Simulation summary

DFT (PBEsol) run on NiCoSi2 (Pmc21), (010)-oriented surface, 5.8 Å film finished: density of states within about 0.2 eV of the Fermi level = 0.760 states/eV per atom
HSE06 hybrid DFT run on ordered Ag3In0.5Al0.5 (R-3), (11-20)-oriented surface, 7.6 Å film finished: density of states within about 0.2 eV of the Fermi level = 0.289 states/eV per atom
HSE12s+SOC run on NbMoO4 (I-4m2), (100) surface, 4.0 Å film finished: density of states within about 0.2 eV of the Fermi level = 0.304 states/eV per atom
DFT-LDA run on CoSn, (10-10) film, about 10 Å thick finished: density of states within about 0.2 eV of the Fermi level = 1.111 states/eV per atom
HSE06 hybrid DFT run on Al4RhIr, (010)-oriented film, about 7 Å thick (on the ordered crystal's own axes) finished: density of states within about 0.2 eV of the Fermi level = 0.301 states/eV per atom
HSE06 hybrid DFT run on TaHf2C2N (P3m1), (11-20)-oriented surface, 6.4 Å film finished: density of states within about 0.2 eV of the Fermi level = 0.330 states/eV per atom
rev-vdW-DF2 run on TaSe2 (Cmce), sheet, 1 layer finished: density of states within about 0.2 eV of the Fermi level = 0.856 states/eV per atom
DFT (PBEsol) run on AuPtCa2 (Amm2), (010)-oriented surface, 7.8 Å film finished: density of states within about 0.2 eV of the Fermi level = 0.426 states/eV per atom
DFT (PBEsol) run on FeRh3Al2 (P4/mmm), (101) surface, 5.6 Å film finished: density of states within about 0.2 eV of the Fermi level = 0.604 states/eV per atom, spin polarisation near the Fermi level = -25.62 %, largest spin moment on one atom = 3.209 μB
r2SCAN meta-GGA run on InScSr, (100)-oriented film, about 7 Å thick (on the ordered crystal's own axes) finished: density of states within about 0.2 eV of the Fermi level = 0.960 states/eV per atom
HISS run on PdTi, (010)-oriented film, about 11 Å thick (on the ordered crystal's own axes), with Ni for the outermost Pd finished: density of states within about 0.2 eV of the Fermi level = 0.697 states/eV per atom
N12-SX run on ScAs, (001)-oriented film, about 14 Å thick finished: density of states within about 0.2 eV of the Fermi level = 0.067 states/eV per atom
r2SCAN meta-GGA run on Zr2Sn (Pnma), (100) surface, 11.8 Å film finished: density of states within about 0.2 eV of the Fermi level = 1.022 states/eV per atom
DFT (PBEsol) run on Ni5Pd2Co2 (C2/m), (100)-oriented surface, 10.2 Å film finished: density of states within about 0.2 eV of the Fermi level = 1.446 states/eV per atom, spin polarisation near the Fermi level = -77.79 %, largest spin moment on one atom = 2.092 μB
GAM run on PtBaSi3 (I4mm), (100)-oriented surface, 8.8 Å film (remark: doubtful) finished: density of states within about 0.2 eV of the Fermi level = 0.398 states/eV per atom
r2SCAN meta-GGA run on In2RhMg (Cmcm), (001)-oriented surface, 12.6 Å film finished: density of states within about 0.2 eV of the Fermi level = 0.506 states/eV per atom
rVV10 run on CuUPO (P4/nmm), (100)-oriented surface, 5.6 Å film finished: density of states within about 0.2 eV of the Fermi level = 0.688 states/eV per atom, spin polarisation near the Fermi level = 68.49 %, largest spin moment on one atom = 1.804 μB
r2SCAN meta-GGA run on Y3ScAg2 (P4/mmm), (101) surface, 17.0 Å film finished: density of states within about 0.2 eV of the Fermi level = 1.004 states/eV per atom
vdW-DF-cx run on FeNi, (110)-oriented film, about 9 Å thick ({100} on the underlying cubic axes) finished: density of states within about 0.2 eV of the Fermi level = 0.841 states/eV per atom, spin polarisation near the Fermi level = -60.26 %, largest spin moment on one atom = 2.916 μB
r²SCAN+D3(BJ) run on NpOI (P4/nmm), 2D slab, 1 layer (remark: doubtful) finished: density of states within about 0.2 eV of the Fermi level = 1.044 states/eV per atom, spin polarisation near the Fermi level = 100 %
HSE12s+SOC run on Ti2HfN2 (Immm), (010)-oriented surface, 8.2 Å film finished: density of states within about 0.2 eV of the Fermi level = 0.384 states/eV per atom
r²SCAN+rVV10 run on AlGaZn2Ca (Imm2), (100)-oriented surface, 8.1 Å film (remark: doubtful) finished: density of states within about 0.2 eV of the Fermi level = 0.359 states/eV per atom
DFT-LDA run on ScNb2Si2 (P4/mbm) finished: density of states within about 0.2 eV of the Fermi level = 0.476 states/eV per atom
mBEEF run on Pt2PdB (Cmcm), (110) surface, 9.7 Å film finished: density of states within about 0.2 eV of the Fermi level = 0.584 states/eV per atom